Computed values

With r2SCAN, we obtain for HfZr3Pb2As2 (space group P-3m1) (P-3m1 order with 17% unlike pairs) a mean density of states in a window of roughly ±0.4 eV centred on EF of 0.661 states/eV per atom and a total energy with respect to the P3m1-ordered phase of 0.091 meV atom⁻¹. With LDA, we obtain for monoclinic hafnium scandium copper silicide HfScCu₂Si₂ (space group P2₁/m, no. 11) (biaxial ε∥ = +2.4%, (100) plane) a mean density of states in a window of roughly ±0.4 eV centred on EF of 0.459 states/eV per atom.